compound & theory & minimum Zr–Fe interatomic distance [Å] & nearest-neighbour Mo–Mo distance [Å] & minimum Zr–Mo interatomic distance [Å] \\
\hline
κ-FeMo$_4$Zr$_9$ & r2SCAN meta-GGA & 2.58 & 2.68 & 2.93 \\